Simulation summary

When the (110) surface of CrB-type YGe (Cmcm) (3.9 Å film) is calculated with DFT-HSE06, the density of states within about 0.2 eV of the Fermi level is 0.838 states/eV per atom. We ran DFT (LDA) on the Ag_Zn defect (site 3 of 3) in Ga3Zn4Ca2Si (P-4m2, tetragonal) (1 in every 12 substituted) (remark: doubtful) and found that its density of states within about 0.4 eV of the Fermi level is 0.311 states/eV per atom. When the Ru_Pt defect in Al3Pt2 (P-3m1, trigonal) (1 in every 18 substituted) is calculated with DFT-r2SCAN, the substitution energy is 1.36 eV. When the Pt_Ir defect in CoIrSr2Si2 (P-4m2, tetragonal) (1 in every 4 substituted) is calculated with DFT-PBEsol, the density of states within about 0.4 eV of the Fermi level is 0.532 states/eV per atom. When the neutral V_Mg defect (next to 3 S and 1 Se) in ordered Mg0.375Cd0.625S0.75Se0.25 (Cm, monoclinic) (32-site supercell) is calculated with DFT-HSE06 (remark: doubtful: the run may have ended in a false, metastable or unconverged electronic or spin state), the calculated gap between filled and empty levels is 0.000 eV. When ordered Si0.5Ge0.5O2 (I-4, tetragonal) is calculated with PBEsol+D3(BJ), the energy of mixing from SiO2 and GeO2 in the I-42d structure is 11.28 meV/atom. We ran r2SCAN+SOC on SnInPt2Ba(010) (P21/m, monoclinic) (7.0 Å thin film) (remark: doubtful: it includes the strain energy of another functional's geometry) and found that its surface energy is 0.82 J/m². When Pd substituting for Ag (site 1 of 2) in Ba2Ag (P31m) (1 in 9) is calculated with MACE-MPA-0 (machine-learned potential), the substitution energy is -0.69 eV. When Bi2In3Ba (C2/m, monoclinic) is calculated with DFT-PBEsol, the formation energy is -0.32 eV per atom. We ran DFT-HSE06 on SnCu8 (I4/mmm, tetragonal) (remark: doubtful: it includes the strain energy of another functional's geometry) and found that its formation energy is 0.00 eV per atom. When a 2D slab of MoTiSeTe3 (C2/m, monoclinic) (1 layer thick) is calculated with TM (remark: doubtful), the work function is 5.10 eV. When the Al_Ge defect (next to 3 S and 3 Te) in SnGe2STe2 (P3m1, trigonal) (1 in every 8 substituted) is calculated with DFT-HSE06 (remark: doubtful: it includes the strain energy of another functional's geometry), the substitution energy is -0.33 eV.